B-tantalum pentoxide (C2/c), C_O center, 8f Wyckoff site, 2 Ta neighbours, mean distance 1.92 Å by hybrid DFT (HSE06) (remark: this charge state isn't settled) -> shortest C–Ta bond length, q = -2 1.87 Å, displacement of C from the lattice site in charge state -2 0.38 Å